DFT results

Li1 Na2 S4 Sb1 (space group No. 111) | r2SCAN+rVV10 | calculated smallest direct gap 3.224 eV
B3 Ca4 Li1 N6 (space group No. 229), at the lattice parameters of LiSr₄B₃N₆ | LDA (remark: without LO-TO splitting) | highest zone-center phonon frequency 1674 cm-1
Mg2 Se3 Te1 Zn2 (space group No. 5) | GGA-PBEsol | transverse speed of sound in a polycrystal 2.079 km/s | elastic Debye temperature 235.4 K
Au1 In1 Ni1 Sn1 (space group No. 156), biaxially strained by -0.75% in the (11-20) plane | HSE06 | volume 19.4 Å³/atom